Calculated properties

crystal  space group  theory  result
YbCmO4  R-3m  r²SCAN  electrons per atom (filled shells, Cm 5f) 6.8; band centre from the Fermi level (filled shells, Cm 5f) -2.11 eV; electrons per atom (filled shells, O 2p) 4.7; band centre from the Fermi level (filled shells, O 2p) -2.59 eV
rhombohedral Au₅Sn₄Sb  R3̄m  r²SCAN  electrons per atom (filled shells, Sb 5s) 1.8; band centre from the Fermi level (filled shells, Sb 5s) -9.26 eV; electrons per atom (filled shells, Sb 5p) 3.4; band centre from the Fermi level (filled shells, Sb 5p) -3.42 eV
monoclinic TlMnGeSe₃  P2₁/m  r2SCAN+rVV10  electrons per atom (filled shells, Tl 6s) 1.9; band centre from the Fermi level (filled shells, Tl 6s) -5.27 eV; electrons per atom (filled shells, Tl 6p) 1.0; electrons per atom (filled shells, Mn 3d) 5.3; band centre from the Fermi level (filled shells, Mn 3d) -3.43 eV; electrons per atom (filled shells, Ge 4s) 1.5
Sr2La2MgTi3O12  P21/c  r²SCAN  electrons per atom (filled shells, La 5d) 1.2; band centre from the valence band top (filled shells, La 5d) -2.41 eV; electrons per atom (filled shells, La 4f) 0.2; band centre from the valence band top (filled shells, La 4f) -1.43 eV; electrons per atom (filled shells, Ti 3d) 2.0; band centre from the valence band top (filled shells, Ti 3d) -3.37 eV
triclinic Bi₂Pd₃RhO₈  P1̄  r²SCAN  electrons per atom (filled shells, Bi 6s) 1.8; band centre from the Fermi level (filled shells, Bi 6s) -9.33 eV; electrons per atom (filled shells, Bi 6p) 1.4; band centre from the Fermi level (filled shells, Bi 6p) -4.42 eV; electrons per atom (filled shells, Pd 4d) 8.5; band centre from the Fermi level (filled shells, Pd 4d) -2.95 eV
monoclinic Mg₁₇MnAl₁₁  Cm  r²SCAN  electrons per atom (filled shells, Mn 3d) 5.7; band centre from the Fermi level (filled shells, Mn 3d) -3.07 eV; electrons per atom (filled shells, Al 3p) 3.1; band centre from the Fermi level (filled shells, Al 3p) -3.15 eV
tetragonal La₅ZnSn₂  I4/mcm  r²SCAN  electrons per atom (filled shells, La 5d) 2.3; band centre from the Fermi level (filled shells, La 5d) -1.41 eV; electrons per atom (filled shells, La 4f) 0.1; band centre from the Fermi level (filled shells, La 4f) -1.00 eV; electrons per atom (filled shells, Zn 3d) 9.9; band centre from the Fermi level (filled shells, Zn 3d) -6.85 eV
K3Ba2CeO6  C2/m  r²SCAN  electrons per atom (filled shells, K 3p) 6.0; band centre from the Fermi level (filled shells, K 3p) -12.41 eV; electrons per atom (filled shells, Ba 5p) 5.9; band centre from the Fermi level (filled shells, Ba 5p) -10.42 eV; electrons per atom (filled shells, Ce 5d) 1.5; band centre from the Fermi level (filled shells, Ce 5d) -1.64 eV